Computed values

[GGA-PBEsol] AlBN2 (P3m1), neutral vacancy on the nitrogen sublattice (next to 1 B), in-plane strain: -1% biaxial, plane: (0001), cell size: 36 atoms, μi = μi(pure element) (remark: doubtful): energy of formation = 4.36 eV
[PBE+D3(BJ)] Mo4Se4TeS3 (Cm), neutral sulfur-on-selenium antisite defect (site 3 of 4), 24-atom supercell, elemental reference states: energy of formation = -0.50 eV
[r²SCAN] MgO (Fm-3m), neutral vacancy on the oxygen sublattice, supercell size: 32 atoms, chemical potential limit: Mg-rich: energy of formation = 1.46 eV
[GGA-PBE] InSb (Cmcm), neutral vacancy on the antimony sublattice (next to 6 In), supercell size: 24 atoms, chemical potential limit: Sb-rich: energy of formation = 0.69 eV
[LDA] Cd5HgS6 (Pm), neutral vacancy on the sulfur sublattice (site 4 of 6), 24-atom supercell, elemental reference states (remark: doubtful: it includes the strain energy of another functional's geometry): energy of formation = 2.53 eV
[PET-MAD-S 1.6 (machine-learned potential)] RuCuAl4 (R-3m), neutral ruthenium-on-copper antisite defect, 24-atom supercell, elemental reference states: energy of formation = -0.26 eV
[r²SCAN] SrAu2O4 (I41/a), neutral vacancy on the strontium sublattice, 28-atom supercell, elemental reference states (remark: doubtful): energy of formation = 10.05 eV
[Tersoff (force field)] R8 Si (R-3), neutral single vacancy (site 2 of 2), 32-atom supercell, elemental reference states: energy of formation = 3.74 eV
[r2SCAN+D3(BJ)] InAlN2 (P3m1), neutral Al-on-In antisite, 36-atom cell, from the pure elements (remark: doubtful: it includes the strain energy of another functional's geometry): energy of formation = -3.31 eV
[GGA-PBEsol] ordered Si0.25Ge0.75O2 (C2), neutral vacancy on the oxygen sublattice (site 4 of 4), 24-atom supercell, elemental reference states: energy of formation = 3.99 eV
[GGA-PBEsol] TiNb2MoN4 (P2/m), neutral H interstitial, 32-atom cell, from the pure elements: energy of formation = 1.29 eV
[PBE+D3(BJ)] ordered Al0.5Ga0.5N (P3m1), neutral nitrogen-on-aluminum antisite defect, 36-atom supercell, elemental reference states (remark: doubtful: it includes the strain energy of another functional's geometry): energy of formation = 8.84 eV
[MACE-MPA-0+D3(BJ) (machine-learned potential)] ordered Ge0.5Sn0.5O2 (Pmn21), neutral tin-on-germanium antisite defect, 24-atom supercell, elemental reference states: energy of formation = -0.11 eV
[GFN1-xTB (tight binding)] 4H-Ge (P63/mmc), neutral single vacancy (site 1 of 2), in-plane strain: -3% biaxial, plane: (0001), cell size: 32 atoms, μi = μi(pure element): energy of formation = 0.12 eV
[GGA-PBE] ordered PbSe0.75Te0.25 (R-3m), neutral selenium-on-tellurium antisite defect, 32-atom supercell, elemental reference states: energy of formation = -0.28 eV
[r²SCAN] Au5CoSn6 (P-3m1), neutral Au vacancy (site 3 of 3), 36-atom cell, from the pure elements: energy of formation = 0.96 eV